DFT results

Compound, Case, Theory, Remark, Mean cation–anion bond length in cation layer 1 (numbered from the positively polarized face) [angstrom], Mean cation–anion bond length in cation layer 2 (numbered from the positively polarized face) [angstrom], Mean cation–anion bond length in cation layer 3 (numbered from the positively polarized face) [angstrom], Mean cation–anion bond length in cation layer 4 (numbered from the positively polarized face) [angstrom], Mean cation–anion bond length in cation layer 5 (numbered from the positively polarized face) [angstrom], Mean cation–anion bond length in cation layer 6 (numbered from the positively polarized face) [angstrom]
"slab model of the orthorhombic Pca21 HfO₂ (011) surface (free-standing, 6 cation layers)", "polar axis [001], no adsorbates", r2SCAN+rVV10, not checked against measurements; it may have no barrier to the lower form; only metastable, 2.031, 2.111, 2.110, 2.124, 2.120, 2.078